r²SCAN shifted to the HSE06 gap+SOC run on BiCuPtSe3 in P212121, No. 19 finished: na(589 nm) = 4.19, refractive index nb at 589 nm = 4.12, nc(589 nm) = 4.25
r²SCAN+rVV10 shifted to the HSE06 gap run on Tl3Ho2ScS6 in C2/m, No. 12 finished: na(589 nm) = 2.82, refractive index nb at 589 nm = 2.82, refractive index along c* at a wavelength of 589 nm = 2.96
r²SCAN+rVV10 shifted to the HSE06 gap run on EuBi3O4Cl4 in Pmm2, No. 25 finished: na(589 nm) = 2.59, refractive index nb at 589 nm = 2.49, nc(589 nm) = 2.30
r²SCAN+rVV10 shifted to the HSE06 gap run on C6H10O5 in C2, No. 5 finished: refractive index nb at 589 nm = 1.57, index of refraction at 16° to the a-axis for a wavelength of 589 nm = 1.58, refractive index (589 nm, 19° from c) = 1.65
r²SCAN+rVV10 shifted to the HSE06 gap run on RbMnScTe3 in Cmcm, No. 63 finished: na(589 nm) = 3.64, refractive index nb at 589 nm = 2.80, nc(589 nm) = 3.68
r²SCAN+rVV10 shifted to the HSE06 gap run on C7H7BrO2 in P21 finished: refractive index (589 nm, 3° from c) = 1.66, refractive index nb at 589 nm = 1.73, n (λ = 589 nm, E nearly ⊥ bc) = 1.78
r²SCAN+rVV10 shifted to the HSE06 gap run on C15H19NO4S in P21, No. 4 finished: index of refraction at 25° to the a-axis for a wavelength of 589 nm = 1.64, refractive index nb at 589 nm = 1.73, refractive index (589 nm, 36° from c) = 1.77
r²SCAN+U shifted to the HSE06 gap run on LiTiMoO4 in Cmcm, No. 63 finished: na(589 nm) = 2.22, refractive index nb at 589 nm = 2.37, nc(589 nm) = 2.32
r²SCAN shifted to the HSE06 gap run on KRuO3 in R-3, No. 148 finished: n(E ⊥ c) at 589 nm = 3.12, nc(589 nm) = 2.24
r²SCAN+rVV10 shifted to the HSE06 gap run on C6H8N2OS in P21/c, No. 14 finished: refractive index (589 nm, 51° from c) = 1.66, refractive index nb at 589 nm = 1.77, index of refraction at 32° to the a-axis for a wavelength of 589 nm = 1.92
r²SCAN shifted to the HSE06 gap run on KLi3Np2S6 in C2/m, No. 12 finished: refractive index (589 nm, 14° from c) = 2.24, index of refraction at 23° to the a-axis for a wavelength of 589 nm = 2.51, refractive index nb at 589 nm = 2.70
r²SCAN+rVV10 shifted to the HSE06 gap run on Ba9As4S15 in R3m, No. 160 finished: n(E ⊥ c) at 589 nm = 2.40, nc(589 nm) = 2.32